Calculated properties

Q: What does PBEsol give for K2Cd2STeSe [Cm, No. 8] (ε_biax = +0.75% in the (001) plane)?
A: The me* is 0.19 m_e.

Task: estimate the PET-OMat-S (machine-learned potential) result for CdBi2O6 [P-31m] (remark: without LO-TO splitting).
Answer: highest optical phonon frequency at Γ 533 1/cm

Q: What does PET-OMat-S (machine-learned potential) give for Co3Ni2 [P4/mmm, No. 123] (ε_biax = +0.75% in the (110) plane)?
A: The strain energy Es is 0.846 meV atom⁻¹ and the avg. in-plane stress (+ = tension) is 1.592 GPa.

Task: estimate the HSE06 result for Rb2PuO2Cl4 [C2/m, No. 12] (ε_biax = +2.4% in the (001) plane).
Answer: net magnetic moment μ 0.22 μB per atom